First-principles data

* amorphous Ga-Zn-O with Ga:Zn = 1:2, Zn atom (bonded to 4 O; 2.97 Å from the defect) at interstitial H (charge -1; as a hydroxyl; nearest metals Ga at 2.3 Å, Ga at 2.5 Å, Ga at 2.5 Å, Zn at 3.0 Å and Zn at 3.5 Å): HSE06 on r²SCAN geometries (remark: such values missed their lab check; a learned potential made the glass; metals trap two of the electrons, and in HSE06 such forms are almost never as stable as charge +1) quadrupole coupling C_Q of ⁶⁷Zn -14.3 MHz
* amorphous In-Ga-Zn oxide (In:Ga:Zn = 1:4:1), Zn atom (neighbours O at 2.00, 2.01 and 2.06 Å; H at 1.64 Å; nearest metal Ga at 2.74 Å; 1.64 Å from the defect) at interstitial H (charge -1; as H on metal; nearest metals Zn at 1.6 Å, Ga at 1.8 Å, Ga at 2.4 Å, Ga at 2.8 Å and Ga at 2.9 Å): LAK on r²SCAN geometries (remark: such values missed their lab check; a learned potential made the glass; usually not the lowest form at this charge; includes a lasting rearrangement of the glass; the sign means little, as η is near 1) quadrupole coupling C_Q of ⁶⁷Zn 24.0 MHz, field-gradient asymmetry η 1
* amorphous In-Zn oxide (In:Zn = 1:2), Zn atom (bonded to 5 O; to 4 O without the defect; 3.92 Å from the defect) at an O vacancy (charge 0; the missing O was bonded to 1 In and 3 Zn; nearest metals Zn at 1.7 Å, Zn at 1.8 Å, In at 2.2 Å, Zn at 2.7 Å and In at 3.0 Å): LAK on r²SCAN geometries (remark: such values missed their lab check; a learned potential made the glass; it may ionize in a larger cell; includes a lasting rearrangement of the glass) quadrupole coupling C_Q of ⁶⁷Zn 18.6 MHz
* amorphous InGaZnO4 cooled from the melt at 3 K/ps, Zn atom (bonded to 5 O; 2.98 Å from the defect) at interstitial H (charge +1; as a hydroxyl; nearest metals In at 2.6 Å, In at 2.6 Å, In at 2.6 Å, Zn at 2.7 Å and Zn at 3.0 Å): HSE06 on r²SCAN geometries (remark: such values missed their lab check; a learned potential made the glass) quadrupole coupling C_Q of ⁶⁷Zn 11.7 MHz
* amorphous Ga-Zn-O with Ga:Zn = 1:1, Zn atom (bonded to 4 O; to 5 O without the defect; 2.06 Å from the defect) at an O vacancy (charge +2; the missing O was bonded to 2 Ga and 1 Zn; nearest metals Zn at 2.1 Å, Ga at 2.1 Å, Ga at 2.5 Å, Ga at 3.1 Å and Ga at 3.7 Å): r2SCAN (remark: such values missed their lab check; a learned potential made the glass; includes a lasting rearrangement of the glass) quadrupole coupling C_Q of ⁶⁷Zn 18.9 MHz, field-gradient asymmetry η 0.68
* non-crystalline In–Ga–Zn oxide with [In]:[Ga]:[Zn] = 2:1:2, Zn atom (bonded to 4 O; 2.91 Å from the defect) at an O vacancy with one H 2.2 Å away (charge -1; as H on metal; the missing O was bonded to 2 In and 1 Zn; the metals nearest to the vacant site are Zn at 1.7 Å, In at 2.0 Å, In at 2.4 Å, Zn at 2.9 Å and Ga at 3.5 Å): HSE06 on r²SCAN geometries (remark: such values missed their lab check; a learned potential made the glass; metals trap two of the electrons, and in HSE06 such forms are almost never as stable as charge +1; the sign means little, as η is near 1) quadrupole coupling C_Q of ⁶⁷Zn -14.6 MHz
* amorphous In-Zn oxide (In:Zn = 5:1), Zn atom (bonded to 4 O; 2.74 Å from the defect) at an O vacancy holding two H (charge +2; as one H on metal and a hydroxyl; the missing O was bonded to 2 In and 1 Zn; nearest metals Zn at 1.9 Å, In at 2.3 Å, In at 2.5 Å, Zn at 2.7 Å and In at 3.4 Å): LAK on r²SCAN geometries (remark: such values missed their lab check; a learned potential made the glass) quadrupole coupling C_Q of ⁶⁷Zn 17.4 MHz
* amorphous In-Ga-Zn oxide (In:Ga:Zn = 2:1:1), Zn atom (bonded to 4 O; to 5 O without the defect; 3.02 Å from the defect) at interstitial H (charge -1; as a hydroxyl; nearest metals Zn at 2.4 Å, Zn at 2.4 Å, Ga at 2.8 Å, In at 2.9 Å and Ga at 3.0 Å): HSE06 on r²SCAN geometries (remark: such values missed their lab check; a learned potential made the glass; it may ionize in a larger cell; metals trap two of the electrons, and in HSE06 such forms are almost never as stable as charge +1) quadrupole coupling C_Q of ⁶⁷Zn -19.8 MHz